Calculated properties

KSnSb (P6_3mc, hexagonal) | DD-RSH-CAM with spin-orbit coupling | calculated DD-RSH-CAM minimum direct gap minus fundamental gap: 0.09 eV